Formula	System	Method	Remark	Result
an N vacancy near the interface of Si3N4 on the polar faces of Al0.25Ga0.75N	3.7 Å into the amorphous Si3N4 from interface 2, the N face, (000-1), of Al0.25Ga0.75N against Si3N4, at a site bonded to 3 Si	HSE06 hybrid DFT	one site in one model; a metastable level; includes a wider rearrangement of the stack; the carrier is trapped on other atoms nearby; not converged with the cell's size; this method missed its lab check	energy of the +1/0 transition level relative to the valence-band edge of Al$_{0.25}$Ga$_{0.75}$N 1.53 eV; energy from the +1/0 defect transition level up to the Al$_{0.25}$Ga$_{0.75}$N CBM 2.19 eV; +1/0 CTL referenced to the VBM of amorphous Si$_{3}$N$_{4}$ 0.89 eV; E$_{CBM}$(a-Si$_{3}$N$_{4}$) − ε(+1/0) 3.55 eV
O-vacancy defect near the interface between Al$_{2}$O$_{3}$ and Al$_{0.25}$Ga$_{0.75}$N(0001)	amorphous Al$_{2}$O$_{3}$ on Al$_{0.25}$Ga$_{0.75}$N(000$\bar{1}$) (N face), interface no. 2, 1.1 Å from the interface into the Al$_{2}$O$_{3}$	TASK	one site in one model; one charge is only metastable; the glass itself may hold the carrier; the defect moves or rebonds away from this site; the same calculation in HSE06 missed its lab check	energy of the -1/-2 transition level relative to the valence-band edge of Al$_{0.25}$Ga$_{0.75}$N 4.03 eV